First-principles data

With HSEsol, we obtain for BaPbHf2S6 (P21/m) a magnetic moment of 0.00 μB per atom. With r²SCANh, we obtain for LiAlAs2 (Pca21) a volume of 19.4 Å³ per atom.